amorphous InGaZnO4 of low density (4.75 g/cm³), O atom (neighbours Ga at 1.85 Å (which has 4 O), Zn at 1.90 Å (4 O), Zn at 1.94 Å (4 O); 2.35 Å from the defect) at interstitial H (charge 0; as H on metal; nearest metals Zn at 1.8 Å, Zn at 1.8 Å, In at 2.7 Å, Ga at 2.9 Å and In at 3.1 Å) / DFT (r2SCAN) (remark: a learned potential made the glass; the structure isn't a minimum in HSE06; this form is never the stable one in HSE06) / ¹⁷O isotropic hfcc -48.7 MHz / principal value of A(¹⁷O) with the smallest magnitude -28.7 MHz / ¹⁷O hyperfine tensor eigenvalue of second-largest magnitude -29.1 MHz / ¹⁷O hyperfine principal value (largest in magnitude) -88.4 MHz